{"compound": "Co₃FeN₂Ni₂Zn₂", "space_group": "Fmmm", "method": "r2SCAN", "remark": "doubtful: the cell and its end members may not have kept one structure", "energy relative to the composition-weighted average of Fe₂NiZnN and Co₂NiZnN in their P4/mmm forms [meV per atom]": -8.746}